## rhombohedral Cr2Tl2BaO8 (space group R-3m), point defect Tl(Cr) (q = 0), 26-atom simulation cell
DFT (PBEsol) results
remark: doubtful: the cell isn't fully relaxed
total magnetic moment per cell: 0.250 μB
maximum spin magnetic moment on a single atom: 0.061 μB

## stannite Cu2CdSiTe4 (space group I-42m), Ru substituting for Cd, 1 in 4
r2SCAN+rVV10 results
remark: doubtful: the moment doesn't fit the electron count, so bands are partly filled on this k-mesh
total magnetic moment per cell: 0.807 μB
maximum spin magnetic moment on a single atom: 0.561 μB

## Ruddlesden-Popper ZrBa2O4, point defect Rb(Ba), 1 of 10 replaced
r2SCAN meta-GGA results
total magnetic moment per cell: 1 μB
maximum spin magnetic moment on a single atom: 0.098 μB

## hexagonal VMoSe4 (space group P-6m2), point defect v(Mo) (q = 0), 24-atom simulation cell
HSE06+D3(BJ)-ATM results
total magnetic moment per cell: 5.692 μB
maximum spin magnetic moment on a single atom: 1.297 μB

## karrooite (Ti2MgO5) (space group Cmcm), point defect Ga(Mg), 1 of 6 replaced
MS1 results
total magnetic moment per cell: 1 μB
maximum spin magnetic moment on a single atom: 0.114 μB

## hexagonal Ca4OCl6 (space group P63mc), point defect N(O), 1 of 4 replaced
DFT-LDA results
total magnetic moment per cell: 1 μB
maximum spin magnetic moment on a single atom: 0.722 μB

## rhombohedral AlFeF6 (space group R-3), point defect Fe(Al) (q = 0), 32-atom simulation cell
DFT (PBEsol) results
total magnetic moment per cell: 25 μB
maximum spin magnetic moment on a single atom: 4.077 μB

## orthorhombic ordered Ga0.75Al0.25P0.75Sb0.25 (space group Pmm2), point defect Ga(Sb) (q = 0), 32-atom simulation cell
r2SCAN meta-GGA results
remark: doubtful: the moment doesn't fit the electron count, so bands are partly filled on this k-mesh
total magnetic moment per cell: 0.667 μB
maximum spin magnetic moment on a single atom: 0.081 μB

## AcFI2, Te substituting for I in a sheet, 1 in 18
r2SCAN meta-GGA results
total magnetic moment per cell: 1 μB

## chalcopyrite ZnSiAs2 (space group I-42d), point defect Hf(Zn), 10% Hf doping
DFT (PBEsol) results
total magnetic moment per cell: 1.98 μB
maximum spin magnetic moment on a single atom: 0.612 μB

## CdV2Br6, neutral vanadium on the bromine site (next to 3 V) in a sheet, 27-atom simulation cell
DFT-LDA results
remark: not the ground state; doubtful
total magnetic moment per cell: 12 μB
maximum spin magnetic moment on a single atom: 2.758 μB

## PbCl2-type CaF2, point defect F(i) (q = 0), 48-atom simulation cell
r2SCAN meta-GGA results
total magnetic moment per cell: 1 μB
maximum spin magnetic moment on a single atom: 0.480 μB

## K2NiF4-type ZnK2F4, point defect O(F) (6-fold site), 1 of 20 replaced
r2SCAN+D3(BJ)-ATM results
total magnetic moment per cell: 1 μB
maximum spin magnetic moment on a single atom: 0.826 μB

## zincblende AlAs (space group F-43m), point defect V(As) (q = 0), 54-atom simulation cell
rVV10 results
remark: doubtful: the moment doesn't fit the electron count, so bands are partly filled on this k-mesh
total magnetic moment per cell: 0.743 μB
maximum spin magnetic moment on a single atom: 0.031 μB

## tetragonal perovskite NbKO3, point defect Cr(Nb), 16.7% Cr doping
DFT (PBEsol) results
total magnetic moment per cell: 1 μB
maximum spin magnetic moment on a single atom: 0.890 μB

## trigonal MnKSbI6 (space group P312), point defect V(I) (q = 0), 27-atom simulation cell
r2SCAN meta-GGA results
total magnetic moment per cell: 16 μB
maximum spin magnetic moment on a single atom: 4.448 μB

## rhombohedral BiK2RbI6 (space group R3), point defect Sn(Bi), 1 of 4 replaced
r2SCAN meta-GGA results
total magnetic moment per cell: 1 μB
maximum spin magnetic moment on a single atom: 0.215 μB

## orthorhombic OsSi2 (space group Cmce), point defect Mn(Os) (site 2 of 2), 1 of 8 replaced
BEEF-vdW results
total magnetic moment per cell: 1 μB
maximum spin magnetic moment on a single atom: 1.150 μB

## chalcopyrite GaCuS2, point defect Ge(Ga), 1 of 8 replaced
AM05 results
remark: doubtful
total magnetic moment per cell: 0.076 μB
maximum spin magnetic moment on a single atom: 0.013 μB

## monoclinic AlB2N3 (space group Pm), point defect C(N) (site 4 of 6), 1 of 36 replaced
rev-vdW-DF2 results
total magnetic moment per cell: 1 μB
maximum spin magnetic moment on a single atom: 0.311 μB

## SnGe3O8 (space group C2), Sb substituting for Ge (site 2 of 2), 1 in 6
DFT (PBEsol) results
total magnetic moment per cell: 1 μB
maximum spin magnetic moment on a single atom: 0.217 μB

## monoclinic ordered PbS0.2Se0.6Te0.2 (space group Cm), point defect Pb(Se) (q = 0) (site 3 of 3), 30-atom simulation cell
DFT-LDA results
total magnetic moment per cell: 0.001 μB
maximum spin magnetic moment on a single atom: 0.000 μB

## triclinic MnBi2Pd3O8 (space group P-1), point defect Sb(Bi), 1 of 4 replaced
HSE12s results
total magnetic moment per cell: 6 μB
maximum spin magnetic moment on a single atom: 2.984 μB

## Rb2Pt3S4 (space group Fmmm), neutral H interstitial, 36-atom cell
OFR2 results
total magnetic moment per cell: 1 μB
maximum spin magnetic moment on a single atom: 0.349 μB

## tetragonal ordered Cd0.25Hg0.5Zn0.25Te (space group P-42m), point defect Sb(Zn), 1 of 4 replaced
DFT-LDA results
remark: doubtful
total magnetic moment per cell: 0.000 μB
maximum spin magnetic moment on a single atom: 0.000 μB

## tetragonal AgRb5O2Te (space group P4/mmm), point defect V(Ag) (q = 0), 36-atom simulation cell
DD-PBE0 results
total magnetic moment per cell: 1 μB

## RhIrB2O6 (space group R-3), Pt substituting for Ir, 1 in 4
r2SCAN+rVV10 results
total magnetic moment per cell: 1 μB
maximum spin magnetic moment on a single atom: 0.515 μB

## orthorhombic AgKCO3 (space group Ibca), point defect N(O) (4-fold site), 1 of 12 replaced
r2SCAN meta-GGA results
total magnetic moment per cell: 1 μB
maximum spin magnetic moment on a single atom: 0.416 μB

## tetragonal ZnCu2GeTe4 (space group I-4), point defect Nb(Ge), 1 of 4 replaced
WC results
remark: doubtful: the moment doesn't fit the electron count, so bands are partly filled on this k-mesh
total magnetic moment per cell: 0.709 μB
maximum spin magnetic moment on a single atom: 0.541 μB

## hexagonal graphite (C), point defect Al(C) (site 1 of 2), 1 of 48 replaced
mBJ results
remark: doubtful: the moment doesn't fit the electron count, so bands are partly filled on this k-mesh
total magnetic moment per cell: 1.381 μB
maximum spin magnetic moment on a single atom: 0.179 μB

## orthorhombic TiBaO3, point defect Ir(Ti), 12.5% Ir doping
DFT (PBEsol) results
total magnetic moment per cell: 1 μB
maximum spin magnetic moment on a single atom: 0.450 μB

## trigonal Zn2HgCd3S6 (space group P3m1), point defect N(S) (site 5 of 6), 1 of 18 replaced
DD-r2SCANH results
remark: doubtful
total magnetic moment per cell: 0.000 μB
maximum spin magnetic moment on a single atom: 0.000 μB